Calculated properties

compound	symmetry	system	functional	remark	result
TiV2NiSi2	R-3m	(11-20) surface, 5.5 Å film	r2SCAN+rVV10	doubtful	net spin moment 0.54 μB per atom
Hg2ZnCdSTe3	Amm2	-	HSE06	-	calculated energy gap 0.72 eV
W4BaO12	Im-3m	-	HSE12s	-	electronic density of states near the Fermi level (within about 0.4 eV) 0.147 states/eV per atom
CdMg2ZnS4	C2	-	PBEsol	-	CBM effective mass 0.21 mₑ
CuRh3Mg4	I4/mmm	(100) surface plane, film thickness 4.4 Å	r²SCAN	-	calculated energy gap 0.00 eV
SnAu2Sr3	P4/mmm	-	PBEsol	-	atomic volume 28.1 Å^3/atom
ZnMg4Ca2	R-3m	(0001) surface plane, film thickness 14.8 Å	PBEsol	-	surface energy γ 0.68 J/m²
NbO	Pm-3m	In substituting for Nb, 1 in 12	PBEsol	-	energy of substitution 2.91 eV
V3Se2S2	Cm	-	SCAN	doubtful: it includes the strain energy of another functional's geometry	formation energy per atom -1.08 eV atom⁻¹
Hf5RuZn4	P4/mmm	Zr substituting for Hf (site 1 of 3), 1 in 20	HSE06	-	calculated HOMO-LUMO gap 0.000 eV
Au4Ti3	I4/mmm	neutral Au vacancy defect (10-fold site), gold-rich, 35 atoms/cell	PBEsol	-	defect formation enthalpy ΔH_f 1.72 eV
V2Te3	R-3	-	PET-OMat-S (machine-learned potential)	not the ground state	highest phonon frequency at q = 0 for the cell used in the calculation 220.3 cm^-1